First-principles data

According to DFT (LDA), Cr<sub>2</sub>Pd<sub>2</sub>Ag<sub>3</sub>Au (space group Fmmm) has a mean density of states in a window of roughly ±0.4 eV centred on E<sub>F</sub> of 0.649 states/eV per atom, a degree of spin polarisation around E<sub>F</sub> of 74.52 % and a max. atomic spin moment m<sub>s</sub> of 3.629 Bohr magnetons.